Calculations on a surface Hf atom (bonded to 6 O, and to N of the adsorbate; 1.9 Å below the adsorbate-free surface's top heavy atom) beside intact adsorbed Hf(NMe2)4 on hydroxylated m-HfO2(-111) with 2.3 terminal OH, 2.3 bridging OH and 2.3 H2O per nm² (surface coverage 0.76 nm⁻²) with r²SCAN ΔSCF on r²SCAN+rVV10 geometries (remark: its lab check passed, but had no case like this; at best metastable, as a reacted form is lower; a bond of the surface opens; less sure for a transition metal in a compound) yield a core-level Hf 4f7/2 binding-energy shift (relative to the substrate's own line) of 0.06 eV, an initial-state part of the Hf 4f7/2 shift (relative to the substrate's own line) of 0.09 eV and a final-state (screening) part of the Hf 4f7/2 shift (relative to the substrate's own line) of -0.03 eV.